Calculated properties

Within GGA-PBE, the (001) surface of Hf2ZrC3 (Immm) (9.8 Å film) (remark: doubtful: it includes the strain energy of another functional's geometry) is found to have a surface energy σ of 3.73 J/m². Within revPBE, the (110) NiPtZn₂ surface (Pmmm, orthorhombic) (10.7 Å slab) (remark: doubtful: it includes the strain energy of another functional's geometry) is found to have a surface energy σ of 1.08 J/m².